Calculated properties

compound, space group, functional, result
Pd3FeAg3O8, "C2/m, no. 12", r²SCAN+U, mean Bader charge (Ag) 0.57 e; mean Bader charge (Fe) 1.89 e; mean Bader charge (Pd) 1.34 e; mean Bader charge (O) -0.96 e
PuAc2Rb3O6, "C2/m, no. 12", r²SCAN, nearest neighbours (Pu–O) 2.41 Å; nearest neighbours (Ac–O) 2.54 Å; nearest neighbours (Rb–O) 2.95 Å
NbScPb2O6, "P21/c, no. 14", r²SCAN, "electrons per atom (filled shells, Nb 4d) 2.5; band centre from the valence band top (filled shells, Nb 4d) -4.06 eV; electrons per atom (filled shells, O 2p) 4.9; band centre from the valence band top (filled shells, O 2p) -2.50 eV"
BaNb2O6, P4/m, r²SCAN, "electrons per atom (filled shells, Ba 5p) 5.9; band centre from the valence band top (filled shells, Ba 5p) -10.83 eV; electrons per atom (filled shells, Nb 4d) 2.5; band centre from the valence band top (filled shells, Nb 4d) -3.77 eV; electrons per atom (filled shells, O 2p) 4.9; band centre from the valence band top (filled shells, O 2p) -2.33 eV"
NiCl3, "P312, no. 149", HSE, sizes of the largest moments within atomic spheres (Ni) 1.67 μB
Ta2InS6, "P-3m1, no. 164", r²SCAN, unscreened plasma energy of free electrons 1.44 eV; least unscreened plasma energy over polarisations 1.20 eV; lowest plasmon 19.95 eV; sunlight absorbed by an opaque piece 64 %; daylight through a 10 nm film 38 %; width of hyperbolic range 0.00 eV
CuInHfS3, P21/m, r²SCAN, elastic constant (C46) 7.4 GPa
C14H30N8O4Pt, "P-1, no. 2", r²SCAN+rVV10, bulk modulus 18 GPa
Cs6Au2OCl2, C2/m, r²SCAN+rVV10, energy of formation -1.2 eV/atom
AgPtAuO4, Imma, HSE, calculated least direct gap 1.12 eV; calculated band gap with spin-orbit coupling 0.93 eV; calculated least direct gap with spin-orbit coupling 1.17 eV
Cu4SiP10, "R3m, no. 160", r²SCAN, mean Bader charge (Cu) 0.22 e; mean Bader charge (Si) 0.72 e; mean Bader charge (P) -0.16 e
HfBa3P3, "P21/c, no. 14", r²SCAN+rVV10, energy of formation -1.3 eV/atom
CaSr, "P4/nmm, no. 129", r²SCAN, interband ε2 (0.5 eV) 57; interband ε2 (0.75 eV) 29; interband ε2 (1 eV) 20; interband ε2 (1.25 eV) 15; interband ε2 (1.5 eV) 9.7; interband ε2 (2 eV) 4.1
PdRhFe4, "F-43m, no. 216", r²SCAN, unscreened plasma energy of free electrons 4.91 eV; lowest plasmon 9.05 eV; sunlight absorbed by an opaque piece 40 %; daylight through a 10 nm film 18 %; mean interband ε2 from 800 to 2500 nm 30
YLaO2Br2, "P4mm, no. 99", r²SCAN+rVV10, electron density of states mass 1.2 m_e; effective density of conduction states at 300 K 3.3e+19 per cm³; distance to the next conduction band 0.38 eV; hole mass 1.9 m_e; hole density of states mass 4.8 m_e; effective density of valence states at 300 K 2.7e+20 per cm³
BiAlTi6, "Amm2, no. 38", r²SCAN, "electrons per atom (filled shells, Bi 6p) 3.8; band centre from the Fermi level (filled shells, Bi 6p) -3.97 eV"